formula	symmetry	case	theory	remark	result	experiment
chalcopyrite zinc silicon diarsenide	I-42d	-	HSE06	-	calculated maximum bandgap in the neighbourhood of the Fermi energy 1.788 eV; calculated occupied-unoccupied gap 1.788 eV	band gap 1.7 eV (chalcopyrite, 300 K, direct)
Co<sub>5</sub>Si<sub>3</sub>	Cmmm	-	PET-OMat-S (machine-learned potential)	-	Debye temperature (elastic) 605.5 K	-
Pd2Si	P4/nmm	(100) surface, 7.4 Å film	PBEsol	-	E<sub>vac</sub> − E<sub>F</sub> 4.6 eV	Pd2Si (P-62m): work function 5.1 eV
CrZrTaC3	Imm2	(010) surface, 8.9 Å film	WC	-	density of states within about 0.2 eV of the Fermi energy 0.503 states/eV per atom; spin polarisation in the vicinity of the Fermi level 51.73 %; largest atomic spin magnetic moment 2.248 μB	-
CaRh2Si2	I4/mmm	Ga substituting for Si, 1 in 10	PBEsol	-	substitution energy 0.7 eV	-
(101) Zn<sub>4</sub>Zr<sub>5</sub>Mg surface	P4/mmm	t<sub>film</sub> = 6.5 Å	r²SCAN+SOC	-	E<sub>vac</sub> − E<sub>F</sub> 3.9 eV	-
TaNb3As2P2	Cm	-	PBEsol	-	G<sub>H</sub> 105.3 GPa; Hill-averaged Young's modulus 267.3 GPa; polycrystalline Poisson's ratio ν (Hill average) 0.269; longitudinal sound velocity v<sub>l</sub> (polycrystalline) 6.246 km s⁻¹; v<sub>t</sub> (polycrystal) 3.512 km s⁻¹; Debye temperature (elastic) 458.7 K	-
Sn<sub>3</sub>HfS<sub>7</sub>Se	Cm	As dopant on a S site (As<sub>S</sub>) (site 5 of 7), site fraction 1/14	BEEF-vdW	-	calculated occupied-unoccupied gap 0.116 eV	-
Ga<sub>4</sub>NiRuY<sub>2</sub>	Amm2	neutral H interstitial (H<sub>i</sub>), 32 atoms/cell	PBEsol	-	density of states within about 0.4 eV of the Fermi energy 0.574 states/eV per atom	-
ZnHgSeTe	P3m1	neutral Hg antisite on the Zn site (Hg<sub>Zn</sub>) (next to 4 Te), 32 atoms per supercell, pure elements as reference	r2SCAN	-	formation enthalpy 0.9 eV	-
(110) Cu<sub>3</sub>Ag surface	P4/mmm	t<sub>film</sub> = 7.6 Å	PBEsol	doubtful	density of states within about 0.2 eV of the Fermi energy 0.273 states/eV per atom	-
(110) Pd<sub>2</sub>Pt<sub>4</sub>V surface	C2/m	t<sub>film</sub> = 3.5 Å	r2SCAN	-	surface energy 2.0 J/m^2	-